First-principles data

MgRuGa intermetallic in Pmmm, No. 47, (100)-plane biaxial strain: +2.4%, cell clamped out of plane
functional: vdW-DF-C09
lowest optical phonon frequency at Γ (imaginary shown as negative): 140.6 cm-1

TiAg intermetallic in P4/mmm, No. 123
functional: DFT (r2SCAN)
lowest optical phonon frequency at Γ (imaginary shown as negative): 161.7 cm-1